- CI$_2$OS (No. 14): r2SCAN+D3(BJ) volume 29 Å³ per atom
- Sc3SnO2 (P63/mmc), +1.5% shear strain between [0001] and [1-100]: PBEsol density of states within about 0.4 eV of the Fermi level 0.489 states/eV per atom, energy relative to the unstrained cell 0.857 meV/atom, shear stress 1.295 GPa